crystal; symmetry; system; functional; remark; result
Nb₅Mo₄Al; P4/mmm; -; r²SCAN+SOC; -; density of states within about 0.4 eV of the Fermi level 0.626 states/eV per atom
Ti₂Ag; I4/mmm; bismuth-for-silver substitution (BiAg), 1 in 9; optPBE-vdW; -; density of states within about 0.4 eV of the Fermi level 0.930 states/eV per atom
Fe₄CoAl₅; P4/mmm; neutral aluminum monovacancy (VAl) (site 2 of 3), 40-atom cell; SOGGA; doubtful; "density of states within about 0.4 eV of the Fermi level 0.957 states/eV per atom; spin polarisation near the Fermi level -8.73 %; net spin moment of the cell 6.33 μB; largest spin moment on one atom 1.792 μB"
Sc₄PdNi₂Cu; R-3m; zinc-for-palladium substitution (ZnPd), 1 in 4; GGA-PBEsol; -; density of states within about 0.4 eV of the Fermi level 0.716 states/eV per atom
ordered Ta₀.₇₅Nb₀.₂₅NiSi; Pm; -; GGA-PBEsol; -; "density of states within about 0.4 eV of the Fermi level 0.574 states/eV per atom; shear modulus (Hill average) 104.7 GPa; Young's modulus (Hill average) 273.3 GPa; highest zone-centre vibration of the computed cell 431.1 cm⁻¹; energy of mixing from NbNiSi and TaNiSi in the Pnma structure -0.760 meV/atom; Poisson's ratio (Hill average) 0.305"
YTi₂Co₃; P4/mmm; scandium-for-titanium substitution (ScTi), 1 in 8; GGA-PBEsol; -; "density of states within about 0.4 eV of the Fermi level 0.840 states/eV per atom; spin polarisation near the Fermi level -2.89 %; net spin moment of the cell 1.462 μB; largest spin moment on one atom 0.343 μB"
Hf₂Pt₉Pd; P4/mmm; neutral palladium-on-hafnium antisite defect (PdHf), 24-atom cell; r²SCAN; doubtful; density of states within about 0.4 eV of the Fermi level 0.962 states/eV per atom
rock-salt titanium mononitride; -; scandium-for-titanium substitution (ScTi), 6.25% Sc; mBEEF; -; density of states within about 0.4 eV of the Fermi level 0.383 states/eV per atom
Ti3Ta2C4; C2/m; Nb substituting for Ta, 1 in 6; GGA-PBEsol; -; density of states within about 0.4 eV of the Fermi level 0.331 states/eV per atom
Y₂Pt₄Ga₃Si; C222; lead-for-gallium substitution (PbGa) (4-fold site), 1 in 9; r²SCAN+SOC; -; density of states within about 0.4 eV of the Fermi level 0.407 states/eV per atom
ordered Ge₀.₇₅Si₀.₂₅C; Pm; gallium-for-silicon substitution (GaSi), 1 in 4; DFT-LDA; -; density of states within about 0.4 eV of the Fermi level 0.246 states/eV per atom
La₅YBi₂Te₄; C2; -; GGA-PBEsol; -; "density of states within about 0.4 eV of the Fermi level 0.585 states/eV per atom; shear modulus (Hill average) 27.99 GPa; Young's modulus (Hill average) 72.58 GPa; highest zone-centre vibration of the computed cell 152.0 cm⁻¹; energy of mixing from Y3BiTe2 and La3BiTe2 in the Immm structure 4.452 meV/atom; Poisson's ratio (Hill average) 0.297"